formula, space group, case, functional, remark, γ_surf [J m⁻²]
YCuOSe, P4/nmm, "(100) surface, 9.6 Å film", WC, doubtful: it includes the strain energy of another functional's geometry, 1.11
Sn4Pt2Ir(10-11), R-3m, 10.9 Å thick film, hybrid DFT (HSE06), doubtful: it includes the strain energy of another functional's geometry, 0.95
Ni3Pt4Ta2(001), C2/m, 22.6 Å thick film, DFT (PBEsol), -, 2.71
InMnGaF6, P312, "(11-20) surface, 10.9 Å film", r2SCAN+rVV10, doubtful: it includes the strain energy of another functional's geometry, 0.47